[transition-state theory with Eckart tunneling on CCSD(T)//ωB97X-D3(BJ)] the gas-phase oxidative addition Pt(CH3)2(CO)2 + CH4 → PtH(CH3)3(CO)2 (remark: the same calculation in ωB97M-V missed its lab check on rates; may be far slower at low pressure; its basis overbinds saddles with such heavy atoms, so the barrier is probably too low): log10 of the rate constant in cm³ molecule⁻¹ s⁻¹ (100 °C, high-pressure limit) = -44.6, log10 of the rate constant in cm³ molecule⁻¹ s⁻¹ (200 °C, high-pressure limit) = -37.9, log10 of the rate constant in cm³ molecule⁻¹ s⁻¹ (300 °C, high-pressure limit) = -33.5, log10 of the rate constant in cm³ molecule⁻¹ s⁻¹ (400 °C, high-pressure limit) = -30.4